Computed values

- (100) ZrSiO4 surface (space group I41/amd), 9.9 Å slab: DFT-PBEsol calculated minimum direct band gap 4.411 eV
- LaYSc2O6 (space group R3), neutral O self-interstitial, supercell of 30 atoms: hybrid DFT (HSE06) calculated largest Eg near the Fermi energy 5.425 eV, calculated occupied-unoccupied gap 5.425 eV
- CsLiTeO4 (space group I-4), Mo at the Te position, 1 in every 4 substituted: DFT-PBE (remark: doubtful) ΔE_sub -5.3 eV
- GaScAl2O6 (space group R3): DFT-PBEsol hole effective mass (harmonic mean over directions) 1.681 m₀